Calculated properties

Formula & Case & Method & Result \\
\hline
WMoSe4 & sheet, +3.6% uniaxial strain in its plane, at right angles to a shortest lattice vector & hybrid DFT (HSE06) & calculated band gap 1.91 eV \\
SiV$_{2}$MoO$_{10}$ & two-dimensional structure, uniaxial strain ε$_{yy}$ = +3%, y in-plane and ⊥ shortest lattice vector & PET-OMat-S (machine-learned potential) & energy relative to the unstrained cell 2.733 meV/atom; uniaxial stress, positive in tension 1.138 N/m \\